Computed values

Calculations on the band of the O-H stretch of OH bonded to Si and Y (one mode per cell) at the reacting site before the step Y-O-H* + HfCl4 → Y-O-HfCl3* + HCl (earlier: YCp3 binds at O-H and loses Cp as CpH, then H2O replaces the grafted group's Cp with OH, releasing CpH (twice)) on OH-terminated α-cristobalite SiO$_{2}$(101) with 4.9 single Si-OH groups per nm² (lateral cell size 1.6 nm²) with r²SCAN+rVV10 (remark: one OH had gained or lost an atom beforehand, which the equation doesn't show) yield a mean bond length ⟨r⟩ of the stretching bonds of 0.961 Å.
Calculations on the band of the symmetric Si-Cl stretch of Cl bonded to Si (mixed with the Si-Cl stretch of Cl bonded to Hf and Si; one mode per cell) at the reacting site after the step SiCl4 → SiCl3* + Cl* on adsorbate-free ($\bar{1}$11) face of monoclinic-phase HfO$_{2}$ (lateral cell size 1.3 nm²) with GGA-PBEsol (remark: the product may have lower forms) yield a mean bond length ⟨r⟩ of the stretching bonds of 2.030 Å.
Calculations on the band of the Mo-O stretch of OH bonded to two La and Mo (one mode per cell) at the reacting site after the step O-H* + MoO2Cl2 → O-MoO2Cl* + HCl on hydroxylated h-La$_{2}$O$_{3}$(0001) slab carrying 10.0 OH groups per nm² (lateral cell size 1.2 nm²) with rev-vdW-DF2 (remark: one of several forms of this termination; the product may have lower forms) yield a mean bond length ⟨r⟩ of the stretching bonds of 2.086 Å.
Calculations on the band of the antisymmetric Mo-Cl stretch of Cl bonded to Mo and W (one mode per cell) at the reacting site before the step MoCl4* → MoCl3* + Cl* (earlier: MoCl5 dissociates at its bond to Cl) on bare W(110) (1.1 nm² cell) with rev-vdW-DF2 yield a mean bond length ⟨r⟩ of the stretching bonds of 2.439 Å.
Calculations on the band of the O-H stretch of hydrogen-bonded OH bonded to two Al (the higher in wavenumber of 2 such; one mode per cell) at the reacting site before the step O-H* + O-HfCl3* → (O)2HfCl2* + HCl (earlier: HfCl4 binds at O-H and loses Cl as HCl) on hydroxylated α-Al$_{2}$O$_{3}$(0001) surface with 15.3 bridging OH groups per nm² (lateral cell size 1.4 nm²) with rev-vdW-DF2 yield a mean bond length ⟨r⟩ of the stretching bonds of 0.976 Å.
Calculations on the band of the C-O stretch of O bonded to C and Ir (mixed with the antisymmetric deformation of CH3 bonded to C; C-C stretch of CH bonded to two C; the lower in wavenumber of 2 such; one mode per cell) at the reacting site after the step Si-H* + Ir(acac)3 → Si-Ir(acac)2* + Hacac on H-terminated Si(100)-(2×1) (one H per dimer atom) (lateral cell size 1.2 nm²) with GGA-PBEsol (remark: the product may have lower forms) yield a mean bond length ⟨r⟩ of the stretching bonds of 1.287 Å.
Calculations on the band of the C-C stretch of CH2 bonded to C and Ru (mixed with the C-C stretch of CH3 bonded to C; the lower in wavenumber of 2 such; one mode per cell) at the reacting site after the step Ru(dmbd)(CO)3 → Ru(dmbd)(CO)2* + CO (dmbd = 2,3-dimethylbutadiene) on β-phase Si$_{3}$N$_{4}$ (0001) surface with areal densities of 6.0 NH$_{2}$/nm² and 6.0 NH/nm² (lateral cell size 1.5 nm²) with r²SCAN+rVV10 (remark: the product may have lower forms) yield a mean bond length ⟨r⟩ of the stretching bonds of 1.445 Å, a k$_{∥}$ (Cartesian, interatomic, along the bond) of 26.1 eV/Å² and a share of the assigned vibration in the band of 52 %.
With r²SCAN+rVV10, we obtain for the band of the Ga-N stretch of NH2 bonded to Ga (one mode per cell) at the reacting site after the step N-H* + SiMe3(NMe2) → N-SiMe3* + HNMe2 on GaN(10-10), with one NH2 on each top Ga and one H on each top N (1.0 nm² cell) (remark: the product may have lower forms) a mean bond length ⟨r⟩ of the stretching bonds of 1.889 Å and a k$_{∥}$ (Cartesian, interatomic, along the bond) of 13.5 eV/Å².
With GGA-PBEsol, we obtain for the band of the antisymmetric C-H stretch of CH3 bonded to Al and Rh (2 modes per cell) at the reacting site after the step AlMe3 → AlMe2* + Me* on bare (111)-oriented Rh (lateral cell size 1.0 nm²) (remark: the product may have lower forms) a mean bond length ⟨r⟩ of the stretching bonds of 1.110 Å.
With GGA-PBEsol, we obtain for the band of the Cu-O stretch of O bonded to three Cu and Hf (mixed with the antisymmetric Hf-O stretch of O bonded to three Cu and Hf; the lower in wavenumber of 2 such; one mode per cell) at the reacting site after the step HfCl4 → HfCl3* + Cl* on bare (111) facet of Cu$_{2}$O (lateral cell size 1.2 nm²) (remark: another termination may be more stable; the product may have lower forms) a mean bond length ⟨r⟩ of the stretching bonds of 1.903 Å.
Calculations on the band of the S-H stretch of hydrogen-bonded SH2 bonded to Zn (the higher in wavenumber of 2 such; one mode per cell) at the reacting site after the step S-H* + SiMe3(NMe2) → S-SiMe3* + HNMe2 on zinc-blende ZnS(110) with 1 ML of H$_{2}$S (one per surface Zn), one-third dissociated into SH and H (lateral cell size 1.2 nm²) with rev-vdW-DF2 (remark: the product may have lower forms) yield a mean bond length ⟨r⟩ of the stretching bonds of 1.403 Å.
With rev-vdW-DF2, we obtain for the band of the O-H stretch of OH bonded to Ga (the higher in wavenumber of 2 such; one mode per cell) at the reacting site after the step O-GaMe2* + H2O → O-GaMe(OH)* + CH4 (earlier: GaMe3 binds at O-H and loses Me as CH4) on a-InGaZnO$_{4}$ with 6.9 surface OH sites per nm² (lateral cell size 1.2 nm²) (remark: one small patch, and a learned potential made the glass; the product may have lower forms) a mean bond length ⟨r⟩ of the stretching bonds of 0.974 Å.
Calculations on the band of the W-C stretch of C bonded to O and W (2 modes per cell) at the reacting site before the step W(CO)5* → W(CO)4* + CO* (earlier: W(CO)6 dissociates at its bond to CO) on bare Ru(0001) (1.0 nm² cell) with r²SCAN+rVV10 yield a mean bond length ⟨r⟩ of the stretching bonds of 2.050 Å, a k$_{∥}$ (Cartesian, interatomic, along the bond) of 7.5 eV/Å² and a share of the assigned vibration in the band of 42 %.
Calculations on the band of the C-O stretch of CO bonded to three Cu (one mode per cell) at the reacting site after the step Mo(CO)6 → Mo(CO)5* + CO* on bare (111)-oriented Cu (lateral cell size 0.9 nm²) with GGA-PBEsol (remark: the product may have lower forms) yield a mean bond length ⟨r⟩ of the stretching bonds of 1.174 Å.
Calculations on the band of the Si-O stretch of OH bonded to Si (the higher in wavenumber of 2 such; one mode per cell) at the reacting site before the step O-H* + Hf(NMe2)4 → O-Hf(NMe2)3* + HNMe2 on 4H-SiC(0001) with 1 ML of OH atop the surface Si atoms (lateral cell size 1.0 nm²) with GGA-PBEsol (remark: an idealized termination) yield a mean bond length ⟨r⟩ of the stretching bonds of 1.665 Å.
Calculations on the band of the antisymmetric Ir-O stretch of O bonded to three Ir (2 modes per cell) at the reacting site after the step MoO2Cl2 → MoOCl2* + O* on bare Ir(111) (1.0 nm² cell) with rev-vdW-DF2 (remark: the product may have lower forms) yield a mean bond length ⟨r⟩ of the stretching bonds of 2.061 Å.